Calculated properties

the gas-phase dissociative ionization e⁻ + BH2(tBu) → BH(tBu) + H⁺ + 2 e⁻ | PBE0-D3(BJ)//ωB97X-D3(BJ) (remark: not checked against measurements) | 0 K thermochemical threshold energy 17.91 eV
the reaction cyclo[CH2CH2CH2CH2CH]* → cyclo[CH2CH2CH2CHCH]* + H* on Si-terminated Mo3Si(110) | harmonic transition-state theory on optB88-vdW//rev-vdW-DF2 (remark: the same calculation in rev-vdW-DF2 missed its lab check on barriers) | log10 of the forward rate constant in s⁻¹ at 200 °C 1.6 | log10 of the forward rate constant in s⁻¹ at 300 °C 3.6 | log10 of the forward rate constant in s⁻¹ at 400 °C 5.0 | base-10 logarithm of the per-site reverse rate constant in s⁻¹ at 300 °C and unit coverages 9.8
initially unpassivated RuAl(110) with oxygen adsorbed to an areal density of 16.0 atoms/nm², removal of one surface atom as Ru(g), 1.00 nm^2 surface supercell | r2SCAN+rVV10 (remark: not checked against measurements; a rebuilt layer, which a real surface needn't reach; an upper bound; r2SCAN+rVV10's magnetism here may be an artefact) | removal energy of the most easily removed site found, with surface species providing any ligands 6.06 eV
cleavage of free HfCl2Br⁺ into HfCl2 and Br with the charge retained on the Br fragment | ωB97M-V//ωB97X-D3(BJ) (remark: not checked against measurements) | D(0 K) 8.26 eV